Calculated properties

- monoclinic ordered CuIn0.5Al0.5O2 [P2/m], under biaxial strain of -1% in the (100) plane: hybrid DFT (HSE06) calculated band gap 2.10 eV
- Zn3Se2Te [I-4m2], +3% uniaxial strain along [100], other dimensions held: WC+SOC hole mass (harmonic mean over directions) 0.128 m_e
- trigonal PbGeSi [P-3m1], under biaxial strain of -1.2% in the (0001) plane: hybrid DFT (HSE06) calculated band gap 0.00 eV
- alpha-germanium monotelluride [R3m]: OFR2 calculated smallest direct gap 0.585 eV